DFT results

At the r²SCAN+rVV10 shifted to the HSE06 gap level, C₂₀H₁₀F₈O₄ (P-1) shows a real part of the refractive index at 589 nm with the electric field 48° off the a axis of 1.66, a refractive index at 589 nm in a direction 23° from the b axis of 1.82 and a RI at 589 nm (27° from the c axis) of 1.98.